First-principles data

1. bare α-Al2O3(1-102), O atom (bonded to H and C, and to Al of the surface; donating an H bond to O) of intact adsorbed EtOH, coverage 0.82 per nm²: r²SCAN on r²SCAN+rVV10 geometries ground-state Bader charge of O -1.34 e, Bader charge on O in the core-hole state, including the charge of the hole -0.80 e, core-hole-induced increase in the adsorbate's Bader electron count (overestimates CT) 0.18
2. α-cristobalite SiO2(101) with 4.9 single silanols per nm², surface O atom (bonded to H and Si, and to Al of the adsorbate; level with the adsorbate-free surface's top heavy atom) beside the adsorbed product of the step O-AlMe(OiPr)* → O-AlHMe* + Me2C=O (earlier: AlMe2(OiPr) monomer binds at O-H and loses Me as CH4), coverage 0.61 per nm²: r²SCAN on r²SCAN+rVV10 geometries (remark: the product may have lower forms) ground-state Bader charge of O -1.57 e, Bader charge on O in the core-hole state, including the charge of the hole -0.97 e
3. hydroxylated m-HfO2(001) at a bridging OH coverage of 7.6 nm⁻², surface O atom (bonded to 2 Hf, and to Al of the adsorbate; 0.6 Å below the adsorbate-free surface's top heavy atom) beside the adsorbed product of the step O-H* + AlMe2Cl → O-AlMeCl* + CH4, coverage 0.95 × 10¹⁴ cm⁻²: r²SCAN on r²SCAN+rVV10 geometries (remark: the product may have lower forms) ground-state Bader charge of O -1.45 e, Bader charge on O in the core-hole state, including the charge of the hole -0.85 e
4. HfZrO4 (space group Pc), C on O's site next to Si on Hf's site, polar orthorhombic phase, Hf and Zr in alternate (001) planes, charge +2, on the O site with 2 Hf at 2.12 to 2.24 Å and 2 Zr at 2.15 to 2.26 Å: DFT-r2SCAN q_Bader(O) averaged over 2 atoms 2.0 Å from the defect center -1.23 e, Bader atomic charge at a single O site (distance to defect centre: 2.1 Å) -1.44 e, q_Bader(O) averaged over 2 atoms 2.5 Å from the defect center -1.48 e, Bader atomic charge at a single Zr site (distance to defect centre: 2.8 Å) 2.57 e, partial charge q from Bader analysis of one O atom 2.8 Å away from the defect center, the lower in signed value of 2 types there -1.44 e, Bader charge of one O atom 2.8 Å from the defect center (higher value of the 2 types at that distance) -1.31 e
5. hydroxylated m-ZrO2(001) at a bridging OH coverage of 7.5 nm⁻², surface O atom (bonded to 2 Zr, and to Hf of the adsorbate; level with the adsorbate-free surface's top heavy atom; one of 2 alike) beside reacted Hf(NMe2)4 (turned into C8H26HfN4 (with H2 from the slab, on O)), coverage 0.93 × 10¹⁴ cm⁻²: r²SCAN on r²SCAN+rVV10 geometries (remark: other products may be lower) ground-state Bader charge of O -1.29 e, Bader charge on O in the core-hole state, including the charge of the hole -0.80 e, spread of the O 1s initial-state shifts across like atoms (highest minus lowest) 0.32 eV
6. La2O3(0001) (hexagonal, hydroxylated, 10.0 OH/nm²), surface O atom (bonded to 5 La; 3.3 Å below the adsorbate-free surface's top heavy atom) beside reacted F2 (split into 2 × F (on La)), coverage 0.83 × 10¹⁴ cm⁻²: r²SCAN on r²SCAN+rVV10 geometries (remark: one of several forms of this termination; the surface is metastable, as it has a lower form; other products may be lower) ground-state Bader charge of O -1.41 e